First-principles data

formula	space group	case	method	theoretical VBM–CBM gap [eV]
MoSTe	R3m	at 2 GPa	HSE06@PBE	0.64